Computed values

CdMg2Zn2S2Te3 in No. 8
functional: HSE06
remark: doubtful: it includes the strain energy of another functional's geometry
energy of mixing from CdZn4S2Te3 and CdMg4S2Te3 in the Cm structure: 23.49 meV/atom